- *CH3C(O)CC(CH3)O + *O → *CH3C(O)CC(CH2)O + *OH on Ir(211): RPBE//rev-vdW-DF2 activation barrier from the separately adsorbed reactants 1.92 eV
- *CHCCH + *O → *CHCC + *OH on Mo(111): rev-vdW-DF2 (remark: this method missed its lab check) activation barrier from the separately adsorbed reactants 1.27 eV
- Langmuir–Hinshelwood step cyclo[CH(O)CHCHCHCHCH](a) + O(a) → cyclo[CCH(O)CHCHCHCH](a) + OH(a) over Ru(10-11): r2SCAN+rVV10//rev-vdW-DF2 (remark: the same calculation in rev-vdW-DF2 missed its lab check) activation barrier from the separately adsorbed reactants 1.71 eV
- H2* + Cl* → HCl* + H* on the mixed aluminum–rhodium-terminated (110) surface of RhAl: r2SCAN+rVV10//rev-vdW-DF2 (remark: the same calculation in rev-vdW-DF2 missed its lab check) activation barrier from the separately adsorbed reactants 1.51 eV
- HI_ads + O_ads -> OH_ads + I_ads on t-WSi2(112) (Si-terminated): RPBE//rev-vdW-DF2 (remark: the surface itself rearranges) activation barrier from the separately adsorbed reactants 0.10 eV
- the reaction Al(CH3)2Cl* + CoCl2* → Al(CH3)2Cl2* + CoCl* on Al/Co-terminated CoAl(110): RPBE//rev-vdW-DF2 (remark: close to its periodic image, so may depend on the cell's size; only an estimate, as no saddle converged) activation barrier from the separately adsorbed reactants 0.20 eV
- the reaction TiCpCl3* + SiI3* → TiCpCl2* + SiClI3* on Si-terminated TiSi(210) (axes b < c < a): r2SCAN+rVV10//rev-vdW-DF2 (remark: the same calculation in rev-vdW-DF2 missed its lab check; an adsorbate has partly split; a lower path, on which other bonds change too, may exist; a much lower path may exist; further bonds break past the saddle) activation barrier from the separately adsorbed reactants 1.10 eV
- H2* + Cl* → HCl* + H* on Mo3Si (110), Si-terminated surface: RPBE//rev-vdW-DF2 (remark: the top lies below the separated reactants or products) activation barrier from the separately adsorbed reactants 0.91 eV